Simulation summary

Within r2SCAN + SOC, Ba3Hf2O9Zr (P-3m1, trigonal) is found to have a VB spin splitting of 0.00 meV, a spin-splitting parameter α of the valence band of 0.00 eV Å, a conduction-band split-off energy of 0.19 eV, a conduction-band spin splitting Δ_c of 0.00 meV and a SOC-induced spin-splitting parameter α (conduction band) of 0.00 eV Å.
Bi2Se3 (P21/m) was studied in r2SCAN+rVV10, where its avg. Bader charge (Bi) equals 1.14 e and its avg. Bader charge (Se) equals -0.76 e.
C9H12N2O7S (P-1, triclinic) was studied in r2SCAN+rVV10, where its effective hole mass 3° away from the [1−10] direction equals 4.8 m₀.
Fe2MnO12P3 (Pm, monoclinic) was studied in r2SCAN+U, where its net magnetic moment μ equals 0.00 μB/atom.
Within r2SCAN+rVV10, Cl6NaNp (C2/m, monoclinic) is found to have an atomic volume of 28.2 Å3/atom.
K2P2Ti (Ibam, orthorhombic) was studied in r2SCAN+rVV10, where its Ti quadrupolar coupling constant C_Q (absolute value) equals 30.7 MHz, its highest ν_NQR(Ti) equals 6.57 MHz, its main component V_zz of the EFG tensor at P equals 4.00 ×10²¹ V/m² and its quadrupole asymmetry parameter for phosphorus equals 0.26.
Within r2SCAN+rVV10, CH6N5NaO3 (C2/c) is found to have a d_NN(O–H) of 0.97 Å, a d_NN(N–H) of 1.02 Å, a shortest N–N bond length of 1.30 Å, a d_NN(O–N) of 1.32 Å, a d_NN(C–N) of 1.33 Å and a d_NN(Na–O) of 2.32 Å.
AlGa2Y6 (Immm, orthorhombic) was studied in DFT-r2SCAN, where its formation energy per atom equals -0.48 eV/atom.
Sn4SF6 (Cmc21) was studied in r2SCAN+rVV10, where its tin 5s occupation number per atom equals 1.7, its VBM-referenced center of mass of the occupied Sn 5s partial DOS equals -4.42 eV, its tin 5p occupation number per atom equals 1.0, its VBM-referenced center of mass of the occupied Sn 5p partial DOS equals -3.55 eV, its sulfur 3p occupation number per atom equals 4.7 and its VBM-referenced center of mass of the occupied S 3p partial DOS equals -1.98 eV.
Within DFT-r2SCAN, B2Hf2Mo (Immm, orthorhombic) is found to have a plasma frequency of 5.06 eV, an rms band velocity at the Fermi level of 5.78 ×10⁵ m/s, a product of resistivity and mean free path of 11.8 ×10⁻¹⁶ Ω m², a lowest Drude plasma frequency of 4.82 eV, a maximum plasma frequency of 5.22 eV and a resistivity–mean free path product along the best axis of 10.2 ×10⁻¹⁶ Ω m².
C10H13NaO9 (P-1) was studied in r2SCAN+rVV10, where its main component V_zz of the EFG tensor at Na equals -0.90 ×10²¹ V/m², its quadrupole asymmetry parameter for sodium equals 0.92, its Na quadrupolar coupling constant C_Q (absolute value) equals 2.26 MHz and its highest ν_NQR(Na) equals 1.28 MHz.
Na2Ni(CN)4·3H2O (P-1) was studied in r2SCAN+rVV10, where its computed E_gap equals 2.27 eV.
F4LiO2Tc (P-42_1m, tetragonal) was studied in r2SCAN+rVV10, where its atomic volume equals 11.6 Å3/atom.
Within DFT-r2SCAN, ScTiSb (I4/mmm) is found to have an average Bader volume of Sc of 12.8 Å³, an average Bader volume of Ti of 15.5 Å³ and an average Bader volume of Sb of 35.4 Å³.
Within DFT-HSE06, Li4O6RhSn (C2, monoclinic) is found to have a computed E_gap of 1.83 eV.
Al10Co2Y (Cmcm, orthorhombic) was studied in DFT-r2SCAN, where its ε_2^inter(0.5 eV) equals 75, its ε_2^inter(0.75 eV) equals 59, its ε_2^inter(1 eV) equals 50, its ε_2^inter(1.25 eV) equals 39, its ε_2^inter(1.5 eV) equals 37 and its ε_2^inter(2 eV) equals 34.
Ag4PdPt2 (R-3m, rhombohedral) was studied in DFT-r2SCAN, where its ħω_p (intraband, unscreened) equals 6.77 eV, its lowest principal unscreened plasma frequency equals 5.04 eV, its quasi-static Q_LSPR (−ε_1/ε_2) at 633 nm equals 0.52, its solar absorptivity of the opaque material equals 30 %, its daylight transmission at 10 nm thickness equals 30 % and its width of the hyperbolic frequency range equals 0.00 eV.
Within r2SCAN+U, Ca3Co2Te2O12 (P1) is found to have a maximum spin moment within an atomic sphere of 2.97 μ_B.
Within r2SCAN+rVV10, Ca3Au2Sb2 (C2/m) is found to have an atomic volume of 26.2 Å3/atom.
Within r2SCAN+rVV10 shifted to the HSE06 gap, K2Na2STe (P4mm, tetragonal) is found to have a direct absorption onset at α = 1 μm⁻¹ of 2.92 eV, a computed absorption edge offset above E_g of 0.07 eV, a direct absorption onset at α = 10 μm⁻¹ of 4.17 eV, an absorption coefficient at 589 nm from direct transitions of 0.00 per μm and a limiting efficiency of a 0.5-micrometre-thick solar cell based on the direct absorption spectrum of 5.1 %.
Within DFT-r2SCAN, AgNb4O9(AsO4) (Cmcm) is found to have an avg. Bader charge (Ag) of 0.76 e, an avg. Bader charge (Nb) of 2.89 e, an avg. Bader charge (As) of 2.86 e and an avg. Bader charge (O) of -1.17 e.
Be2Na6O5 (P4_2/mnm, tetragonal) was studied in DFT-r2SCAN, where its atomic volume equals 12.4 Å3/atom.
Within r2SCAN+rVV10, C26H16F8P2 (P-1, triclinic) is found to have a formation energy per atom of -0.30 eV/atom.
Within DFT-r2SCAN, Fe2NNiPt (P4/mmm, tetragonal) is found to have a Fe-projected spin moment magnitude from a calculation with spin-orbit coupling of 2.77 μ_B, a Ni-projected spin moment magnitude from a calculation with spin-orbit coupling of 0.32 μ_B, a Pt-projected spin moment magnitude from a calculation with spin-orbit coupling of 0.43 μ_B and a total spin moment M_spin with spin–orbit coupling (SOC) of 6.58 μB per formula unit.
Within r2SCAN+rVV10, C30H16Cl2CuN4O4 (P-1, triclinic) is found to have a net magnetic moment μ of 0.02 μB/atom.
Within r2SCAN+rVV10 shifted to the HSE06 gap, C7H12Cl6N6O6 (C2) is found to have a refractive index extrapolated to infinite wavelength of 1.70, a high-frequency dielectric constant of 2.89, a n at 589 nm of 1.72, a Δn (long-wavelength limit) of 0.169, an optical birefringence at 589 nm of 0.179 and an Abbe's number of 40.
Within DFT-r2SCAN, In5Sn (C2/m, monoclinic) is found to have a density of states at the Fermi energy including spin-orbit interaction of 0.43 per eV per atom.
Within DFT-r2SCAN, CdMg6O8Zn (P4/mmm, tetragonal) is found to have a hole effective mass in the ab plane of 0.44 m₀.
CuIn2 (C2/c, monoclinic) was studied in DFT-r2SCAN, where its reflectivity at 450 nm equals 81 %, its reflectivity at 550 nm equals 82 %, its reflectivity at 633 nm equals 79 % and its reflectivity at 650 nm equals 78 %.
CrMg30O32V (P4/mmm, tetragonal) was studied in r2SCAN+U, where its V quadrupolar coupling constant C_Q (absolute value) equals 0.412 MHz and its highest ν_NQR(V) equals 0.088 MHz.
Within DFT-r2SCAN, In3Mg (Pm-3m, cubic) is found to have an indium 5s occupation number per atom of 1.3, an indium 5s band centre (filled states only, Fermi level at zero) of -4.96 eV, an indium 5p occupation number per atom of 2.1 and an indium 5p band centre (filled states only, Fermi level at zero) of -3.44 eV.
Within r2SCAN+rVV10, HfSb5Y3 (P6_3/mcm, hexagonal) is found to have an ε_2^inter(0.5 eV) of 24, an ε_2^inter(0.75 eV) of 17, an ε_2^inter(1 eV) of 19, an ε_2^inter(1.25 eV) of 20, an ε_2^inter(1.5 eV) of 22 and an ε_2^inter(2 eV) of 25.